| formula | space group | functional | remark | energy of mixing from RbMgAs and RbMgBi in the P4/nmm structure [meV/atom] |
|---|---|---|---|---|
| Rb4Mg4Bi3As | No. 107 | r2SCAN+D4 | doubtful: it includes the strain energy of another functional's geometry | 11.93 |